Computed values

With DFT (PBE), we obtain for CaCd3 (space group Pm-3m, No. 221) an E_f of -0.2 eV per atom. In the lab, CaCd3 (phase not stated) shows a formation enthalpy of -30 kcal/mol, or -0.325 eV/atom (298 K).
With r2SCAN meta-GGA, we obtain for Cs4Pb4Cl3F9 (space group P4mm) an E_f of -2.5 eV per atom.
Calculations on ThNF (space group P4/nmm) with r2SCAN meta-GGA yield an E_f of -3.1 eV per atom.
With DFT (PBEsol), we obtain for ScI2 (space group P-3m1, No. 164) an E_f of -1.2 eV per atom.